DFT results

* cubic GaCo₂Ir (F4̄3m), Mn incorporated on the Co sublattice (next to 4 Co and 4 Ir), with 12.5% manganese: PBEsol near-Fermi-level density of states (DOS, window half-width ≈ 0.4 eV) 0.945 states/eV per atom, electron spin polarization in an energy window around E_F -45.82 %, total spin moment m_s of the cell 14.63 μB, highest spin magnetic moment among all atomic sites 3.121 μB
* orthorhombic AuGdBaSe₃ (Cmcm), neutral vacant Au site, 36 atoms/cell: optPBE-vdW (remark: doubtful) total spin moment m_s of the cell 41.25 μB, highest spin magnetic moment among all atomic sites 6.728 μB